Calculated properties

Sr2GaSbO6 (No. 87), Ga and Sb on each other's sites, charge: 0; r²SCAN; formation energy of a close antisite pair: 1.09 eV
RbBe2(BO3)F2 (R-3c), B and Be on each other's sites, charge: 0; r²SCAN; formation energy of a close antisite pair: 1.56 eV
lithiotantite (LiTa3O8), Li and Ta on each other's sites, charge: 0; r²SCAN; formation energy of a close antisite pair: 1.82 eV
WAl12 (No. 204), Al and W on each other's sites, charge: 0; r²SCAN; formation energy of a close antisite pair: 1.82 eV